[r2SCAN meta-GGA] HfTe3 (space group P2_1/m, no. 11), Ta substitutional on Hf, 1 in 8: average DOS within approximately ±0.4 eV of the Fermi level = 0.258 states/eV per atom
[PET-OMat-S (machine-learned potential)] Al5InP6 (space group C222, no. 21), neutral antisite P on the Al sublattice (site 2 of 3), 24-atom cell, from the pure elements: formation energy E_f = 2.82 eV
[r2SCAN+SOC] MoW3Nb2C6 (space group Pmm2, no. 25), neutral vacant Mo site, 48-atom cell, from the pure elements (remark: doubtful: it includes the strain energy of another functional's geometry): formation energy E_f = 5.16 eV
[r2SCAN-L] Hg3Cd3MgS7 (space group P1, no. 1), Cu substitutional on Cd (site 1 of 3), 1 in 6 (remark: doubtful: the moment doesn't fit the electron count, so bands are partly filled on this k-mesh): net spin magnetization integrated over the cell = 0.560 Bohr magnetons, largest atomic spin magnetic moment = 0.202 Bohr magnetons
[r2SCAN meta-GGA] ordered GaAs0.5Sb0.5 (space group P1, no. 1), Sn substitutional on As (site 2 of 2), 1 in 8: ΔE_sub = 1.36 eV
[r2SCAN meta-GGA] Al6Ga3InAs6Sb4 (space group C2, no. 5): effective mass of electrons = 0.11 m₀
[HSE06 hybrid DFT] Na2CrO4 (space group I-42m), (100) surface, 13.8 Å film: calculated energy gap = 4.30 eV
[r2SCAN+rVV10] SnAt2 (space group P63mc), sheet, 1 layer: energy of cleavage = 0.23 J m⁻²
[r2SCAN+D3(BJ)] Li2H6S3O (space group Cm, no. 8): heat of formation = -0.70 eV/atom
[HSE06 hybrid DFT] Zn3Ni2Hf2 (space group C2/m, no. 12): average DOS within approximately ±0.2 eV of the Fermi level = 0.410 states/eV per atom
[DFT (PBEsol)] VTiGe (space group Pnma, no. 62): heat of formation = -0.62 eV/atom
[DFT (PBEsol)] Pb4SnSSe4 (space group R3m): cell volume per atom = 27.4 Å^3/atom
[r2SCAN+D3(BJ)-ATM] PbFCl-type CaHCl (space group P4/nmm, no. 129), Se substitutional on Cl, 1 in 16: ΔE_sub = 3.17 eV
[r2SCAN meta-GGA] AgBa4Ge(001) (space group C2/c, no. 15), 9.2 Å film: E_surf = 0.44 J m⁻²
[DFT (PBEsol)] ordered Hg0.6Zn0.4Te(100) (space group I-4m2, no. 119), 8.9 Å film: E_surf = 0.22 J m⁻²
[r2SCAN+D3(BJ)-ATM+SOC] Sr6IrRh (space group Amm2), neutral Sr vacancy (site 3 of 4), 24-atom cell, from the pure elements (remark: doubtful: it includes the strain energy of another functional's geometry): formation energy E_f = 1.47 eV